Simulation summary

DFT-PBEsol predicts that ordered YGa0.5Al0.5O3 in R3 has a mass density of 5.812 g cm⁻³, a nearest-neighbor distance averaged over all atoms of 1.967 Å, a lattice constant a of 5.333 Å, a c-axis length of 12.89 Å and an avg. NN distance at the Y site (6 neighbors) of 2.345 Å.